Calculated properties

formula, symmetry, case, functional, result
TiHf2NbO8, Cmm2, -, r²SCAN, density of states within about 0.4 eV of the Fermi energy 0.250 states/eV per atom; spin polarization near EF 71.89 %; max. atomic spin moment ms 0.532 μB
GdScO3, P21/m, "(001) surface, 12.0 Å film", HSE, magnetization M 1.40 μB/atom